Computed values

At the r2SCAN level, ordered ZnS0.5Te0.5 [P3m1, trigonal] (remark: doubtful) shows a static dielectric constant ε_0 of 10.0.
According to PBE, ordered Zn0.5Cd0.5S0.5Se0.5 [Pm, monoclinic] (remark: doubtful) has a static dielectric constant ε_0 of 11.0.